| compound | case | functional | remark | harmonic freq. (intensity-weighted avg.) [cm^-1] |
|---|---|---|---|---|
| a-SiO2 with 4.1 surface OH sites per nm² | band of the bend of CH bonded to two C and Hf (mixed with the C-C stretch of CH bonded to two C and Hf; the 4th highest in wavenumber of 6 such; 2 modes per cell) at the reacting site before the step O-H* + (O)2Hf(C5H5)(NMe2)* → (O)3Hf(C5H5)* + HNMe2 (earlier: HfCp(NMe2)3 binds at O-H and loses NMe2 as HNMe2, then the grafted group loses NMe2 as HNMe2 to another O-H), cell area 1.5 nm² | rev-vdW-DF2 | such values missed their lab check in r2SCAN+rVV10; one small patch, and a learned potential made the glass | 1005 |